Task: estimate the r2SCAN with HSE06 band edges result for a Gd-for-Si substitution in tetragonal ordered Ge₀.₂₅Si₀.₇₅ (space group P4̄m2) (an ordered alloy, on the 2g site with 2 Si + 2 Ge neighbours at a mean 2.38 Å) (remark: unreliable, as a larger cell changes the relaxation energy greatly; this method missed its lab check on levels).
Answer: d_FC (hole capture, initial charge state -1) 0.11 eV and mean phonon energy of the q → q + 1 hole-capture transition with q = -1 28 meV

Task: estimate the HISS result for an interstitial B atom in 4H-silicon carbide (space group P6₃mc) (net spin 0 μB at charge +3 and 1 μB at charge +2, in a metastable form at charge +3) (remark: such values missed their lab check).
Answer: relaxation energy in charge state +3, from the equilibrium geometry of charge state +2 0.59 eV, Huang-Rhys parameter for charge state +3, from the relaxed geometry of charge state +2 7.2, effective vibrational energy ħΩ of the charge +3 state along the +3/+2 configuration coordinate 78 meV, relaxation energy in charge state +2, from the equilibrium geometry of charge state +3 0.54 eV, Huang-Rhys parameter for charge state +2, from the relaxed geometry of charge state +3 6.7 and effective vibrational energy ħΩ of the charge +2 state along the +3/+2 configuration coordinate 76 meV

Q: What does HISS give for Au on Si's site next to C on Si's site in diamond cubic Si (space group Fd-3m) (net spin 1 μB at charge 0 and 2 μB at charge -1) (remark: the spin is unsure; such values missed their lab check)?
A: The relaxation energy in charge state 0, from the equilibrium geometry of charge state -1 is 0.13 eV, the Huang-Rhys parameter for charge state 0, from the relaxed geometry of charge state -1 is 6.4, the effective vibrational energy ħΩ of the charge 0 state along the 0/-1 configuration coordinate is 20 meV, the relaxation energy in charge state -1, from the equilibrium geometry of charge state 0 is 0.14 eV, the Huang-Rhys parameter for charge state -1, from the relaxed geometry of charge state 0 is 6.4 and the effective vibrational energy ħΩ of the charge -1 state along the 0/-1 configuration coordinate is 22 meV.

Q: What does HISS give for a C-for-N substitution in w-aluminum nitride (net spin 0 μB at charge +5 and 1 μB at charge +4, in a metastable form at charge +4) (remark: it has rearranged away from the named sites; an unsure charge correction; such values missed their lab check)?
A: The relaxation energy in charge state +5, from the equilibrium geometry of charge state +4 is 1.18 eV, the Huang-Rhys parameter for charge state +5, from the relaxed geometry of charge state +4 is 29, the effective vibrational energy ħΩ of the charge +5 state along the +5/+4 configuration coordinate is 36 meV, the relaxation energy in charge state +4, from the equilibrium geometry of charge state +5 is 1.23 eV, the Huang-Rhys parameter for charge state +4, from the relaxed geometry of charge state +5 is 25 and the effective vibrational energy ħΩ of the charge +4 state along the +5/+4 configuration coordinate is 45 meV.

Q: What does HISS give for a pair made of a N-site vacancy and an interstitial H atom in wurtzite gallium nitride (net spin 1 μB at charge +1 and 0 μB at charge 0) (remark: one charge is never the lowest (negative U); such values missed their lab check)?
A: The relaxation energy in charge state +1, from the equilibrium geometry of charge state 0 is 1.18 eV, the Huang-Rhys parameter for charge state +1, from the relaxed geometry of charge state 0 is 40, the effective vibrational energy ħΩ of the charge +1 state along the +1/0 configuration coordinate is 27 meV, the relaxation energy in charge state 0, from the equilibrium geometry of charge state +1 is 1.20 eV, the Huang-Rhys parameter for charge state 0, from the relaxed geometry of charge state +1 is 36 and the effective vibrational energy ħΩ of the charge 0 state along the +1/0 configuration coordinate is 30 meV.

Q: What does r2SCAN give for a Hf-site vacancy in orthorhombic hafnium oxide (HfO₂) (space group Pca2₁) (net spin 0 μB at charge -2 and 1 μB at charge -3, in a metastable form at charge -3) (remark: one charge is never the lowest (negative U); from an extrapolated curve; such values missed their lab check)?
A: The relaxation energy in charge state -2, from the equilibrium geometry of charge state -3 is 1.65 eV and the relaxation energy in charge state -3, from the equilibrium geometry of charge state -2 is 4.26 eV.

Q: What does r2SCAN give for a pair made of a S-for-O substitution and an O-site vacancy in alpha-quartz silica (space group P3₂21) (net spin 1 μB at charge -1 and 0 μB at charge -2, in a metastable form at charge -2) (remark: the same atoms are lower as another defect; one charge would lose its carrier to a band; from an extrapolated curve; such values missed their lab check)?
A: The relaxation energy in charge state -2, from the equilibrium geometry of charge state -1 is 1.35 eV and the Huang-Rhys parameter for charge state -2, from the relaxed geometry of charge state -1 is 29.

Task: estimate the DD-r2SCAN result for a Mn-for-Si substitution in zinc-blende Si₀.₅Ge₀.₅ (an ordered alloy, net spin 3 μB at charge 0 and 4 μB at charge -1) (remark: may be a broken-symmetry spin state; such values missed their lab check).
Answer: relaxation energy in charge state 0, from the equilibrium geometry of charge state -1 0.07 eV, Huang-Rhys parameter for charge state 0, from the relaxed geometry of charge state -1 4.8, effective vibrational energy ħΩ of the charge 0 state along the 0/-1 configuration coordinate 14 meV, relaxation energy in charge state -1, from the equilibrium geometry of charge state 0 0.08 eV, Huang-Rhys parameter for charge state -1, from the relaxed geometry of charge state 0 5.4 and effective vibrational energy ħΩ of the charge -1 state along the 0/-1 configuration coordinate 14 meV